Formula	Space group	System	Method	Remark	Result
Ba1 Cu2 Sn1	R-3m	-	GGA-PBEsol	doubtful	c-axis Drude plasma frequency 2.709 eV
C1 S1 Sc2	R-3m	-	GGA-PBEsol	doubtful	c-axis Drude plasma frequency 1.626 eV; ρλ figure of merit for c-axis transport 95.37 10⁻¹⁶ Ω m²
CaTiCu2	P4/mmm	-	r²SCAN	-	c-axis Drude plasma frequency 2.347 eV; ρ × λ (directional average) 14.03 10⁻¹⁶ Ω m²; in-plane ρ_0 × λ (⊥ c) 11.07 10⁻¹⁶ Ω m²; ρλ figure of merit for c-axis transport 30.15 10⁻¹⁶ Ω m²
Sr1 Y3 Zn2	P4/mmm	on the lattice of SrCa3Zn2	r²SCAN	doubtful	c-axis Drude plasma frequency 2.689 eV